First-principles data

BrCl3Co4Se4 (P1) by SCAN+rVV10 (remark: doubtful: it includes the strain energy of another functional's geometry) => energy relative to the composition-weighted average of CoSeBr and CoSeCl in their C2/m forms 1.795 meV/atom
BrClCo2Se2 (P-1) by r2SCANh (remark: doubtful: it includes the strain energy of another functional's geometry) => energy relative to the composition-weighted average of CoSeBr and CoSeCl in their C2/m forms 0.737 meV/atom